DFT results

Formula	Symmetry	System	Method	Remark	Result	measured
Ta2Si2O7	Cmc21	(010) surface	HSE06, as a correction to r²SCAN	the crystal distorts in a learned potential	electron affinity (EA) from the HSE06 hybrid functional 4.25 eV; HSE06 ionization potential of the most stable surface 5.94 eV	-
spinel tricobalt tetraselenide	No. 227	-	r2SCAN	-	bulk modulus 90 GPa	-
Bi1 C1 Zr3	No. 63	-	r2SCAN	-	particle elongation (Gibbs–Wulff construction) 1.19; degree of flatness of the equilibrium particle shape 1.281; percentage area of the main crystallographic form in the equilibrium habit 33 %; mean surface energy of the equilibrium morphology 1.41 J m⁻²; ΔEf (5 nm particle) -0.487 eV per atom; equilibrium crystal shape (ECS) sphericity Ψ 0.92	-
Al2 Cu4 La1	No. 139	-	r2SCAN	-	density 6.76 g/cm^3; energy above the convex hull of competing phases 37 meV per atom; E_coh per atom 4.13 eV per atom; N(EF) 0.40 per eV per atom	-
Ag2 Cu1 P1 Se4	No. 121	-	HSE06	-	theoretical minimum direct energy gap 0.97 eV	-
Al4 Au1 Er1 Si2	No. 166	-	r2SCAN	-	bulk modulus 96 GPa	-
(110) FeB-type zirconium monogermanide surface	-	-	r2SCAN	on (110), with the saddle 0.17 eV below the gas	dissociative adsorption barrier of gas-phase H2 (r2SCAN) 0 eV	-
(0001) magnesium hafnate surface	No. 148	on: cation	r2SCAN	-	adsorption energy for H2O bound to a cationic metal or metalloid centre -0.98 eV; adsorption energy for NH3 bound to a cationic metal or metalloid centre -1.06 eV; adsorption energy difference (H2O minus NH3) at a metal or metalloid cation site 0.09 eV	-
copper vanadium telluride	No. 215	-	r²SCANh	-	E_f -0.35 eV per atom	-
Zr3Ni2Ge3	Cmcm	(010) surface, no spin	r2SCAN	-	E_vac − EF 3.38 eV	-
(010) Al1 In1 Te3 surface	No. 9	-	r2SCAN	-	valence band maximum below the vacuum level 5.35 eV	-
wurtz-stannite Ag2CdGeS4	-	-	HSE06	-	theoretical minimum direct energy gap 1.78 eV	Ag2CdGeS4 (orthorhombic, Pna2_1, Pna21): band gap 2.32 eV
In1 Pd2 Sr2	No. 15	-	r²SCAN+rVV10	-	theoretical band-gap energy 0.00 eV	-
NbVC2	R-3m	-	r2SCAN	the magnetic order is undecided	largest local moment 0.32 μB; net magnetization 0.00 T; absolute DOS spin polarization at EF 0.00 %; ferromagnetic stabilization energy relative to the lowest competing magnetic order -1 meV per magnetic atom	-
3R-niobium(IV) selenide	-	spin-paired calculation	r²SCAN+rVV10	-	E_f -0.99 eV per atom	-
(11-26) O1 Zr3 surface	No. 167	-	r²SCAN+rVV10	-	surface energy per unit area 2.24 J m⁻²	-
C2 Cr1 Ti1	No. 194	-	r2SCAN	-	bulk modulus 258 GPa	-
Mg15 O40 W8 Zn1	No. 8	-	r²SCANh	-	theoretical band-gap energy 3.70 eV	-
Ag1 Al1 Cd2 Te4	No. 121	-	r²SCAN+rVV10	-	particle elongation (Gibbs–Wulff construction) 1; degree of flatness of the equilibrium particle shape 1; percentage area of the main crystallographic form in the equilibrium habit 44 %; mean surface energy of the equilibrium morphology 0.42 J m⁻²; ΔEf (5 nm particle) -0.348 eV per atom; equilibrium crystal shape (ECS) sphericity Ψ 0.94	-
(001) P1 Pd5 Sn1 surface	No. 123	-	r2SCAN	-	surface energy per unit area 1.29 J m⁻²	-
Ca1 La1 Sn2	No. 59	-	r2SCAN	-	bulk modulus 50 GPa	-
Bi4Se3S3	Pmc21	(001) surface	r²SCAN+rVV10	-	electron affinity Eea calculated with a semilocal XC functional 4.23 eV; ionisation potential from a semi-local functional 5.63 eV	-
Nb1 Tc1 Zr1	No. 107	-	r2SCAN	-	elastic shear modulus 80 GPa; Young's modulus 208 GPa	-
TlCa12Bi7Ge12O48	R-3	-	r²SCANh	-	theoretical band-gap energy 3.17 eV	-